r2SCAN meta-GGA predicts that Nb on Al's site in ScAl7N8 (Cm) (an ordered alloy, on the 2a site with 4 N neighbours at a mean 1.91 Å) has a nearest-neighbour Nb–N distance, charge state +1 of 1.98 angstrom, a Nb off-site displacement, q = +1 of 0.09 angstrom, a nearest-neighbour Nb–N distance, charge state 0 of 2.07 angstrom, a Nb off-site displacement, q = 0 of 0.30 angstrom, a nearest-neighbour Nb–N distance, charge state -1 of 2.08 angstrom and a Nb off-site displacement, q = -1 of 0.44 angstrom.
DD-RSH-CAM predicts that gallium-site niobium (Nb_Ga) in GaAl7N8 (Cm) (alloy with ordered site occupancies) has a nearest-neighbour Nb–N distance, charge state -1 of 2.08 angstrom and a Nb off-site displacement, q = -1 of 0.18 angstrom.